Simulation summary

## Ruddlesden-Popper Ca2HfO4, (001) film at 0% biaxial strain, space group Pbca, the ideal Ruddlesden-Popper cell's axes a ≤ b
PBEsol results
remark: not checked against measurements
a: 4.019 Å
b: 4.019 Å
cell length c: 11.781 Å
V$_f$.u.: 95.12 Å³
mean bridging-anion bond angle between neighbouring octahedra: 147.7 deg

## InGaZnO$_4$ in a low-density amorphous state at 5.24 g/cm³, O atom (of a hydroxyl; neighbours Ga at 1.88 Å (which has 4 O), In at 2.17 Å (5 O); H at 0.977 Å; 0.98 Å from the defect) at interstitial H (charge +1; as a hydroxyl; nearest metals Ga at 2.3 Å, Zn at 2.5 Å, In at 2.6 Å, Ga at 2.8 Å and Zn at 3.4 Å)
HSE06 ΔSCF on r²SCAN geometries results
remark: a learned potential made the glass; includes a lasting rearrangement of the glass; without the cell's charged background, about 0.2 eV higher per unit of positive charge
O 1s XPS binding energy shift vs. the mean over O atoms in the defect-free film: 2.03 eV

## Si, complex formed by Sn at a substitutional site and Pt at a substitutional site (SnSi–PtSi), overall spin moment 0 μB when the defect charge is 0, 1 μB when it is -1
HISS results
remark: the spin is unsure; this method missed its lab check
(0/-) acceptor level above the valence band: 1.15 eV
(0/-) acceptor level below the conduction band: 0.27 eV

## hydroxylated m-ZrO$_2$($\bar{1}$11) with 4.5 bridging OH/nm², reaction O-H* + MoO2Br2 → O-MoO2Br* + HBr, in-plane cell area 1.33 nm²
r²SCAN+rVV10 results
remark: not checked against measurements
ΔE$_r$ for forming the adsorbed products from the non-interacting reactants: -2.24 eV
reaction energy from the separated reactants to the separated products: -1.84 eV
reaction energy for desorption of the gaseous product: 0.40 eV

## m-HfO$_2$, P on the O site (PO), charge 0, spin 1/2, on the O site with 3 Hf at a mean 2.08 Å, about C1 symmetry, nucleus: O with 4 Hf at 2.14 to 2.31 Å, 2.98 Å from the atom with the most spin
r²SCAN on HSE06 geometries results
remark: this charge is never the stable one
¹⁷O NQCC: -0.96 MHz
spin density integrated over the atom's Voronoi cell: 0.027 electrons

## F atom adsorbed on Ru(0001) at a F precoverage of 9.8 nm⁻², slab cell with a surface area of 1.02 nm²
rev-vdW-DF2 results
q$_{ads}$ (Bader): -0.54 e
Δφ on adsorption: 0.13 eV
ω$_{max}$ of the adsorbate (harmonic): 532 cm^-1

## α-cristobalite SiO2(101) with 4.9 single silanols per nm², O atom (in C12H29HfO4; bonded to C and Hf; one of 3 alike) of reacted Hf(OiPr)4 (turned into C12H29HfO4 (with H from the slab, on O)), coverage 0.61 per nm²
PBEsol ΔSCF on r²SCAN+rVV10 geometries results
remark: its lab check passed, but had no case like this; other products may be lower
O 1s core ionization energy (relative to the vacuum level of the surface with no adsorbate, calibrated using one experimental peak): 536.14 eV
O 1s BE shift from the substrate signal: -1.80 eV

## polar orthorhombic (Pca21) HfO$_2$ with Zr on 75% of the cation sites, fully relaxed, one Zr$_{24}$Hf$_8$O$_{64}$ special quasirandom structure (SQS), single-domain, x_1 along the long axis and x_3 along P, with P referenced to fluorite
HSE06 results
remark: not checked against measurements
piezoelectric stress constant e33: -1.38 C/m²
piezoelectric stress constant e31: -1.96 C/m²
piezoelectric stress constant e32: -1.69 C/m²
piezoelectric stress constant e15: -0.32 C/m²
piezoelectric stress constant e24: 0.62 C/m²

## amorphous In-Ga-Zn oxide (In:Ga:Zn = 2:1:1), O atom (bonded to 4 In; 3.54 Å from the defect) at an O vacancy (charge 0; the missing O was bonded to 3 In and 1 Ga; nearest metals In at 1.5 Å, In at 1.9 Å, Ga at 2.4 Å, In at 2.8 Å and Zn at 3.2 Å)
HSE06 on r²SCAN geometries results
remark: such values missed their lab check; a learned potential made the glass; includes a lasting rearrangement of the glass
C_Q(¹⁷O): 2.31 MHz

## Si(CH3)3(N(CH3)2) adsorbed on Mo(110)
optB88-vdW//rev-vdW-DF2 results
remark: the same calculation in rev-vdW-DF2 missed its lab check
adsorption energy E$_{ads}$ (negative = bound): -1.18 eV
formation energy (gas-phase reference states: CH$_4$, NH$_3$, SiH$_4$, H$_2$): 0.97 eV

## In-Zn-O in the amorphous phase (In:Zn at. ratio 1:2), O atom (bonded to 1 In and 2 Zn; to 2 In and 2 Zn without the defect; 2.56 Å from the defect) at an O vacancy holding two H (charge 0; as two H on metals; the missing O was bonded to 4 In; nearest metals In at 2.3 Å, In at 2.6 Å, In at 2.6 Å, In at 2.8 Å and Zn at 3.0 Å)
HSE06 on r²SCAN geometries results
remark: such values missed their lab check; a learned potential made the glass
C_Q(¹⁷O): 4.66 MHz

## Hf(NEt2)4 adsorbed on W(110), with half a layer of O in threefold hollows (2×1), coverage 0.59 per nm², intact
rev-vdW-DF2 results
remark: not checked against measurements
adsorption energy (negative if bound): -1.55 eV